When the nearest metal to an H on metal at interstitial H (charge -1) in amorphous mixed oxide of indium, gallium and zinc in the atomic proportions 2:1:3 is calculated with LAK ΔSCF on r2SCAN geometries (remark: not checked against measurements; a learned potential made the glass; some sites aren't minima in HSE06; some sites include a lasting rearrangement of the glass; most sites probably have a lower form), the scatter (1σ) of the core-level Zn 2p binding-energy shift (over 17 sites where that is Zn) is 0.34 eV.
When the nearest metal to an H on metal at an O vacancy holding one H (charge +1) in amorphous In-Zn oxide (In:Zn = 1:5) is calculated with HSE06 ΔSCF on r2SCAN geometries (remark: not checked against measurements; a learned potential made the glass; some sites include a lasting rearrangement of the glass), the scatter (1σ) of the core-level Zn 2p binding-energy shift (over 18 sites where that is Zn) is 0.20 eV.